{"formula": "ZrCu3NaSe2S2", "sg": "Cmm2, No. 35", "xc": "r2SCAN", "hole mass (harmonic mean over directions) [m_e]": 0.816}
{"formula": "SnMgGe2O6", "sg": "R3, No. 146", "xc": "r²SCAN+SOC", "remark": "doubtful", "hole mass (harmonic mean over directions) [m_e]": 0.865}
{"formula": "V2PbSrBaO8", "sg": "R3m, No. 160", "xc": "r2SCAN", "remark": "doubtful", "hole mass (harmonic mean over directions) [m_e]": 2.402}
{"formula": "AgNaF2", "sg": "C2/m, No. 12", "xc": "r2SCAN", "remark": "doubtful", "hole mass (harmonic mean over directions) [m_e]": 1.457}